DFT results

Formula & Symmetry & Case & Theory & Result \\
\hline
CaLaAuSi3 & P6/mmm, No. 191 & - & r²SCAN & atomic volume 21.9 Å³/atom \\
indium(III) phosphide (InP) & - & face: (3 2 0) & r²SCAN+rVV10, with faces that a learned potential relaxed and DFT didn't & nanoparticle formation energy ΔE$_{f}$ at a size of 5 nm, using slab models relaxed only with a machine-learned interatomic potential -0.164 eV per atom \\
pyrite-type platinum dibismuthide & Pa$\bar{3}$ & compare: structure & BEEF-vdW against the same structure relaxed again & E − E$_{ref}$ in BEEF-vdW (ref: lower-energy structure in the trial report) 7 meV/atom \\
yttrium scandium nitride (Y$_{2}$ScN$_{3}$) & P$\bar{3}$m1 & - & r²SCAN+rVV10 & compression modulus 184 GPa \\